SevenNet-l3i5 (machine-learned potential) predicts that Ti3Pt3Ge2Si (No. 44) has an incompressibility of 147 GPa.

GGA-PBEsol gives MgCdRh8Zn4Sn2 (No. 139) an incompressibility of 181 GPa.